Simulation summary

Formula & Space group & System & Method & Remark & top zone-centre optical mode [cm^-1] \\
\hline
As1 Te2 Y3 & P-3m1 & under biaxial strain of -0.75% in the (0001) plane & PBEsol & without LO-TO splitting & 215 \\
Hf2W3 & R-3m & on the lattice of Ti2W3 & r2SCAN & without LO-TO splitting & 210 \\